DFT results

r2SCAN+rVV10 predicts that the (112) face of BiSn₂Ga (I-42d) has a surface energy σ of 0.56 J m-2.
DFT (PBEsol) predicts that the (101) face of Ga₆CoBa (P4/mmm) (NSP calculation) has a surface energy σ of 0.94 J m-2.
r2SCAN meta-GGA gives the (111) surface of ScTiPd2 (Fm-3m) (remark: perhaps lowered by a distortion) a surface energy σ of 1.49 J m-2.
r2SCAN+rVV10 predicts that the (101) face of ordered CuGa₀.₇₅Al₀.₂₅Te₂ (P-4) has a surface energy σ of 0.56 J m-2.
r2SCAN meta-GGA gives the (010) face of Pd₂Mn (Pnma) a surface energy σ of 1.69 J m-2.
r2SCAN meta-GGA gives the (11-1) face of VSc₇O₁₂ (C2/c) a surface energy σ of 1.13 J m-2.
r2SCAN meta-GGA gives the (001) face of In₂MgGeN₄ (I-42m) (remark: may be polar) a surface energy σ of 2.35 J m-2.
r2SCAN meta-GGA predicts that the (0001) face of Zr₁₉Te₂₁ (P31m) has a surface energy σ of 0.75 J m-2.